Calculated properties

KBa2Cu3P3 (P-6m2)
functional: r²SCAN+rVV10, from the optical spectrum
Drude plasma frequency: 2.94 eV

calcium metasilicate perovskite (I4/mcm)
functional: r2SCAN
ΔH_f: -3.08 eV atom⁻¹
experiment: CaSiO3 (phase not stated): formation enthalpy = -1630 kJ/mol (298 K)

YSnSbO6 (P321)
functional: HSE06
theoretical electronic band gap: 4.41 eV

FeSi-type PtAl
functional: isotropic Eliashberg theory in PBEsol
isotropic Migdal–Eliashberg critical temperature: 0.0 K